Calculated properties

harmonic transition-state theory on RPBE//rev-vdW-DF2 predicts that the reaction Ir(EtCp)(cod)* → Ir(cod)* + (EtCp)* on Ir(111) precovered with 5.0 O per nm² (1.61 nm² cell, cod: 1,5-cyclooctadiene) (remark: the saddle is mainly another motion than the bond's breaking; may be too fast, as any rise to the separated fragments isn't counted) has a log10 k_fwd (s⁻¹) at 200 °C of -4.3, a log10 k_fwd (s⁻¹) at 300 °C of -1.2 and a log10 k_fwd (s⁻¹) at 400 °C of 0.9. harmonic transition-state theory on rev-vdW-DF2 gives the reaction Al(Me-amd)(CH3)* → Al(CH3)* + Me-amd* on Cu(111) (Me-amd: N,N'-dimethylacetamidinate) (remark: this method missed its lab check on barriers) a log10 k_fwd (s⁻¹) at 200 °C of 0.4, a log10 k_fwd (s⁻¹) at 300 °C of 2.3, a log10 k_fwd (s⁻¹) at 400 °C of 3.7 and a common logarithm of the rate constant of the back reaction in s⁻¹ per site, at 300 °C and unit coverages of 10.5. harmonic transition-state theory on rev-vdW-DF2 gives the reaction CH3CHCH2N(CH3)CH3* → CH3CCH2N(CH3)CH3* + H* on Ni/Si-terminated NiSi(111) (remark: this method missed its lab check on barriers) a log10 k_fwd (s⁻¹) at 200 °C of 1.1, a log10 k_fwd (s⁻¹) at 300 °C of 3.2, a log10 k_fwd (s⁻¹) at 400 °C of 4.6 and a common logarithm of the rate constant of the back reaction in s⁻¹ per site, at 300 °C and unit coverages of 1.6. harmonic transition-state theory on rev-vdW-DF2 predicts that the reaction Ru(acac)3* → Ru(CH3C(O)CHC(CH2)O)(acac)2* + H* on Ru(0001) precovered with 3.8 NH per nm² (1.59 nm² cell, acac: acetylacetonate) (remark: this method missed its lab check on clean surfaces' barriers; may be too fast, as any rise to the separated fragments isn't counted) has a log10 k_fwd (s⁻¹) at 200 °C of 13.0, a log10 k_fwd (s⁻¹) at 300 °C of 13.1 and a log10 k_fwd (s⁻¹) at 400 °C of 13.1. harmonic transition-state theory on r2SCAN+rVV10//rev-vdW-DF2 gives the reaction CN* → C* + N* on Si-terminated tetragonal MoSi2(112) (remark: the same calculation in rev-vdW-DF2 missed its lab check on barriers; the surface itself rearranges; a much lower path may exist) a log10 k_fwd (s⁻¹) at 200 °C of -10.4, a log10 k_fwd (s⁻¹) at 300 °C of -6.6, a log10 k_fwd (s⁻¹) at 400 °C of -4.0 and a common logarithm of the rate constant of the back reaction in s⁻¹ per site, at 300 °C and unit coverages of -6.0. harmonic transition-state theory on r2SCAN+rVV10//rev-vdW-DF2 gives MoO2(C2H5)F* → MoO2(C2H4)F* + H* on Mo(110) (remark: the same calculation in rev-vdW-DF2 missed its lab check on barriers) a log10 k_fwd (s⁻¹) at 200 °C of 9.6, a log10 k_fwd (s⁻¹) at 300 °C of 10.1, a log10 k_fwd (s⁻¹) at 400 °C of 10.5 and a common logarithm of the rate constant of the back reaction in s⁻¹ per site, at 300 °C and unit coverages of 1.6. harmonic transition-state theory on optB88-vdW//rev-vdW-DF2 predicts that the surface reaction *HCl → *Cl + *H on the Rh(111) surface already carrying 4.0 chlorine atoms per nm² (1.01 nm² surface supercell) (remark: the same calculation in rev-vdW-DF2 missed its lab check on clean surfaces' barriers; an adsorbed state may be short-lived; the saddle is mainly another motion than the bond's breaking) has a log10 k_fwd (s⁻¹) at 200 °C of 12.9, a log10 k_fwd (s⁻¹) at 300 °C of 12.9 and a log10 k_fwd (s⁻¹) at 400 °C of 12.9. harmonic transition-state theory on optB88-vdW//rev-vdW-DF2 gives the reaction CH3C(CH2)CH2* → CH3C(CH)CH2* + H* on N-terminated ε-TaN(10-11) (remark: the same calculation in rev-vdW-DF2 missed its lab check on barriers) a log10 k_fwd (s⁻¹) at 200 °C of 6.2, a log10 k_fwd (s⁻¹) at 300 °C of 7.6, a log10 k_fwd (s⁻¹) at 400 °C of 8.6 and a common logarithm of the rate constant of the back reaction in s⁻¹ per site, at 300 °C and unit coverages of 0.3. harmonic transition-state theory on optB88-vdW//rev-vdW-DF2 predicts that the transfer of one oxygen atom from adsorbed CH3O to the Mo/N-terminated β-Mo2N(001) surface to leave adsorbed CH3 (remark: the same calculation in rev-vdW-DF2 missed its lab check on barriers) has a log10 k_fwd (s⁻¹) at 200 °C of -0.7, a log10 k_fwd (s⁻¹) at 300 °C of 1.7, a log10 k_fwd (s⁻¹) at 400 °C of 3.4 and a common logarithm of the rate constant of the back reaction in s⁻¹ per site, at 300 °C and unit coverages of -4.5. harmonic transition-state theory on r2SCAN+rVV10//rev-vdW-DF2 predicts that the surface reaction Al(CH3CH(CH2)CH3)2(ads) + CuCl(ads) → Al(CH3CH(CH2)CH3)2Cl(ads) + Cu(ads) on θ-CuAl2(001) with Al termination (remark: the same calculation in rev-vdW-DF2 missed its lab check on barriers; the saddle has no imaginary mode on a rigid slab; the surface itself rearranges) has a base-10 logarithm of the per-site forward rate constant in s⁻¹ at 200 °C and unit coverages of 8.0, a base-10 logarithm of the per-site forward rate constant in s⁻¹ at 300 °C and unit coverages of 8.6 and a base-10 logarithm of the per-site forward rate constant in s⁻¹ at 400 °C and unit coverages of 9.1. harmonic transition-state theory on rev-vdW-DF2 predicts that the surface reaction TiF3_ads → TiF2_ads + F_ads on TiN(100), N/Ti termination (remark: this method missed its lab check on barriers) has a log10 k_fwd (s⁻¹) at 200 °C of -2.2, a log10 k_fwd (s⁻¹) at 300 °C of 0.4, a log10 k_fwd (s⁻¹) at 400 °C of 2.2 and a common logarithm of the rate constant of the back reaction in s⁻¹ per site, at 300 °C and unit coverages of 5.0. harmonic transition-state theory on optB88-vdW//rev-vdW-DF2 gives dissociation of adsorbed CH3I into CH3* and I* on Si-terminated C54 TiSi2(111) (remark: the same calculation in rev-vdW-DF2 missed its lab check on barriers) a log10 k_fwd (s⁻¹) at 200 °C of 5.0, a log10 k_fwd (s⁻¹) at 300 °C of 6.4, a log10 k_fwd (s⁻¹) at 400 °C of 7.3, a common logarithm of the rate constant of the back reaction in s⁻¹ per site, at 300 °C and unit coverages of -2.9 and a log10 of the reactive uptake coefficient per gas-surface collision at T = 300 °C of -4.1. harmonic transition-state theory on rev-vdW-DF2 predicts that the surface reaction C5H5* → cyclo[CCHCHCHCH]* + H* over W(110) (remark: this method missed its lab check on barriers) has a log10 k_fwd (s⁻¹) at 200 °C of 5.3, a log10 k_fwd (s⁻¹) at 300 °C of 6.8, a log10 k_fwd (s⁻¹) at 400 °C of 7.8 and a common logarithm of the rate constant of the back reaction in s⁻¹ per site, at 300 °C and unit coverages of 3.5. harmonic transition-state theory on optB88-vdW//rev-vdW-DF2 gives the reaction SiH3I(a) → SiH3(a) + I(a) on RhSi(011) in the MnP structure with Si termination (axes b < a < c) (remark: the same calculation in rev-vdW-DF2 missed its lab check on barriers; a pose with a barely broken bond is lower; no saddle was found on the path) a log10 k_fwd (s⁻¹) at 200 °C of 12.4, a log10 k_fwd (s⁻¹) at 300 °C of 12.8 and a log10 k_fwd (s⁻¹) at 400 °C of 13.1. harmonic transition-state theory on RPBE//rev-vdW-DF2 gives the elementary step *SiN(CH3)2 → *N(CH3)2 + *Si on the Co/Si-terminated (100) facet of CoSi (remark: no saddle was found on the path) a log10 k_fwd (s⁻¹) at 200 °C of 11.6, a log10 k_fwd (s⁻¹) at 300 °C of 12.1, a log10 k_fwd (s⁻¹) at 400 °C of 12.5 and a common logarithm of the rate constant of the back reaction in s⁻¹ per site, at 300 °C and unit coverages of 9.9.